Computed values

| Formula | Symmetry | Case | Functional | Remark | Result |
|---|---|---|---|---|---|
| hexagonal Ru$_2$YZn$_3$ | P6/mmm, No. 191 | - | vdW-DF-cx | - | calculated band-gap energy 0.0 eV |
| CaLaAgSe3 | P21/m | - | r2SCAN meta-GGA | - | strong-absorption edge at α = 10 × 10⁴ cm⁻¹ 2.812 eV; reflectance at 589 nm 25.01 %; real refractive index (589 nm) 2.998; extinction coefficient at 589 nm 0.079; real refractive index (193 nm) 2.004; extinction coefficient at 193 nm 1.812 |
| CoIn2S4 | I-4 | - | MACE-MPA-0 (machine-learned potential) | - | G$_H$ 16.33 GPa; modulus of elasticity (Hill average) 40.66 GPa; stiffness matrix element C11 35.17 GPa; stiffness matrix element C12 20.93 GPa; stiffness matrix element C13 20.84 GPa; stiffness matrix element C33 45.09 GPa |
| rhombohedral Ca$_6$Eu | R$\bar{3}$, No. 148 | +1.2% biaxial strain parallel to (0001) | HSE06 hybrid DFT | - | net spin moment 1.2 Bohr magnetons per atom |
| monoclinic ClGaS | P2$_1$/m, No. 11 | - | rev-vdW-DF2 | - | calculated minimum direct band gap 2.923 eV |
| tetragonal Ag$_5$Cu$_3$ | I4mm, No. 107 | - | r2SCAN+D3(BJ)-ATM | - | V/N 15 Å^3/atom |
| rhombohedral Ag$_2$AlNiSc$_4$ | R$\bar{3}$m, No. 166 | - | DFT (PBEsol) | without LO-TO splitting | highest-frequency Γ mode without LO–TO splitting 282 1/cm |
| hexagonal SSb | P6$_3$mc, No. 186 | - | HSE06+D3(BJ) | - | calculated band-gap energy 0.0 eV |